Computed values

crystal  space group  case  theory  remark  result
ZrAl₂SrO₆  Imm2, orthorhombic  -  GGA-PBEsol  doubtful  hole effective mass mh* harmonically averaged over directions 1.299 m0
aluminate sodalite Al₆Cd₄O₁₂S  -  -  GGA-PBE  -  atomic volume 16 Å3/atom
ZnHg₂Te₃  C2, monoclinic  biaxially strained by +2% in the (001) plane  GGA-PBE  -  atomic volume 33 Å3/atom
HfSi₂O₆  C222, orthorhombic  -  GGA-PBEsol  doubtful  hole effective mass mh* harmonically averaged over directions 1.974 m0
InGaAsBi  Pmm2  -  r2SCAN meta-GGA  doubtful  electronic density of states near the Fermi level (within about 0.2 eV) 0.036 states/eV per atom
NbSi3C4  P-4m2  -  GGA-PBEsol  -  atomic volume 11 Å3/atom
ordered WS₁.₇₅Se₀.₂₅  P3m1, trigonal  sheared by +1.8% between the [1-100] and [0001] axes  GFN1-xTB (tight binding)  -  CBM effective mass 0.60 m0
ordered ZnS₀.₂₅Se₀.₇₅  R3m, rhombohedral  -  PBE+U  -  calculated Eg (direct) 1.542 eV